Simulation summary

Si dangling bond (backed by three N) with P in place of the Si near the interface of SiO2 on Si3N4 (model 2), depth in a-Si3N4 = 2.3 Å, relative to interface 1 by HISS (remark: one site in one model; shallow levels aren't counted; the defect moves or rebonds away from this site; its depth differs with its charge) → stable charge state at the a-Si3N4 VBM 1 e, thermodynamically stable charge state for E_F at the a-Si3N4 CBM -2 e